Calculated properties

When the elementary step cyclo[C(CHCH)CHCHCHCH]* + O* -> cyclo[C(CHCH)CCHCHCH]* + OH* on the Ir(211) surface is calculated with optB88-vdW//rev-vdW-DF2 (remark: the same calculation in rev-vdW-DF2 missed its lab check), the activation barrier from reactants adsorbed at infinite separation is 1.92 eV.
We ran RPBE//rev-vdW-DF2 on the RhCl3* + Zn* → RhCl2* + ZnCl* step on the (111) surface of Rh and found that its activation barrier from reactants adsorbed at infinite separation is 0.11 eV.
We ran r2SCAN+rVV10//rev-vdW-DF2 on the reaction MoO2(CH3)Br* + H* → MoO2Br* + CH4* on Mo(321) (remark: the same calculation in rev-vdW-DF2 missed its lab check; only an estimate, as no saddle converged) and found that its activation barrier from reactants adsorbed at infinite separation is 1.41 eV.
We ran RPBE//rev-vdW-DF2 on the elementary step SiBr* + H* → HBr* + Si* on tetragonal WSi2(112) with Si termination and found that its activation barrier from reactants adsorbed at infinite separation is 1.37 eV.